Simulation summary

With the study of a defect in HSE06 (with r2SCAN's lattice and size correction), we obtain for substitutional fluorine on the oxygen site in orthorhombic Sr2PO3N in Pnma a HSE06 acceptor ionisation energy of the defect, measured from the top of the valence band of 3.07 eV, an ionisation energy of the defect's deepest level with respect to the nearer band edge (HSE06) of 2.16 eV and a HSE06 fluorine donor ionization energy of 2.16 eV.
Calculations on As on Se's site in Cu2MgSiSe3S in Cm with the study of a defect in HSE06 (with r2SCAN's lattice and size correction) yield a HSE06 acceptor ionisation energy of the defect, measured from the top of the valence band of 0.90 eV and an ionisation energy of the defect's deepest level with respect to the nearer band edge (HSE06) of 0.90 eV.
Calculations on substitutional fluorine on the oxygen site in monoclinic HfSi2O6 in C2/c with the study of a defect in HSE06 (with r2SCAN's lattice and size correction) yield a HSE06 acceptor ionisation energy of the defect, measured from the top of the valence band of 5.59 eV, an ionisation energy of the defect's deepest level with respect to the nearer band edge (HSE06) of 1.89 eV and a HSE06 dopant donor ionization energy EC − ED of 1.89 eV.
With the study of a defect in HSE06 (with r2SCAN's lattice and size correction), we obtain for substitutional fluorine on the oxygen site in orthorhombic Ba4Sn3O10 in Cmce a HSE06 acceptor ionisation energy of the defect, measured from the top of the valence band of 3.45 eV, an ionisation energy of the defect's deepest level with respect to the nearer band edge (HSE06) of 1.28 eV and a HSE06 dopant donor ionization energy EC − ED of 1.28 eV.
Calculations on substitutional chromium on the arsenic site in rhombohedral As2Te2S in R-3m with the study of a defect in HSE06 (with r2SCAN+rVV10's lattice and size correction) yield a HSE06 acceptor ionisation energy of the defect, measured from the top of the valence band of 0.97 eV and an ionisation energy of the defect's deepest level with respect to the nearer band edge (HSE06) of 0.03 eV.
With the study of a defect in HSE06 (with r2SCAN's lattice and size correction), we obtain for F on O's site in SmIO5 in C2/c (remark: 4f levels left out) a HSE06 acceptor ionisation energy of the defect, measured from the top of the valence band of 1.87 eV, an ionisation energy of the defect's deepest level with respect to the nearer band edge (HSE06) of 1.29 eV and a HSE06 dopant donor ionization energy EC − ED of 1.29 eV.
With the study of a defect in HSE06 (in r2SCAN's lattice), we obtain for the chlorine interstitial in monoclinic TmCuW2O8 in P2/c (remark: 4f levels left out) a HSE06 acceptor ionisation energy of the defect, measured from the top of the valence band of 0.43 eV and an ionisation energy of the defect's deepest level with respect to the nearer band edge (HSE06) of 0.43 eV.